Computed values

formula & space group & system & theory & result \\
\hline
Mg$_{4}$BiSb$_{2}$Te & R-3m & - & optB86b-vdW & theoretical density 4.82 g cm⁻³; ΔE vs. competing phases 36 meV/atom; total DOS at the Fermi energy 0.07 per eV per atom \\
RhCuSi & Pnma & - & DFT (PBEsol) & rigidity modulus 36 GPa; E 101 GPa \\
ordered BeTe$_{0.8}$S$_{0.2}$ & I-4 & - & DFT (r2SCAN) & calculated VBM–CBM gap 2.46 eV \\
Nd$_{3}$GeS$_{2}$ & Immm & - & DFT (r2SCAN) & K$_{0}$ 78 GPa \\
Li$_{2}$TiO$_{3}$ & C2/c & - & hybrid DFT (HSE06) & magnetic moment 0.00 Bohr magnetons per atom \\
TlBiTeSe & R3m & - & HSE06+D3 & calculated E$_{g}$ (direct) 0.51 eV; theoretical density 8.42 g cm⁻³ \\
K$_{2}$ReN$_{3}$ & Cmcm & - & r2SCAN+rVV10 & ΔH$_{f}$ -0.45 eV per atom \\
CdAs4 & P21/c & - & r2SCAN+rVV10 & ΔH$_{f}$ -0.07 eV per atom \\
NaCaLa$_{6}$Al$_{12}$Th$_{8}$Si$_{12}$O$_{20}$ & R-3m & - & r2SCAN, with independent particles & film k at 365 nm 2.22; refractive index n of the film at 365 nm 3.13 \\
BaMoF8 & P422 & - & hybrid DFT (HSE06) & calculated VBM–CBM gap 3.94 eV \\
ordered Hg$_{0.2}$Cd$_{0.4}$Zn$_{0.4}$ & R-3m & - & G0W0@r2SCAN & excited-electron lifetime at 2 eV from one-shot GW 13.7 fs; G0W0 electron inelastic scattering length at 2 eV 19.7 nm; G0W0 electron inelastic scattering length at 5 eV 4.5 nm; G0W0 hole lifetime at 2 eV 12.4 fs; inelastic scattering length of holes at 2 eV in the G0W0 approximation 16.2 nm \\
BaSnGePN$_{5}$ & P2$_{1}$2$_{1}$2$_{1}$ & wavelength: 248, thickness: 2000, diameter: 50, bias: 3, gap: HSE06, bands: semilocal & HSE06, with r2SCAN's spin-orbit correction & calculated photodiode band gap 3.02 eV \\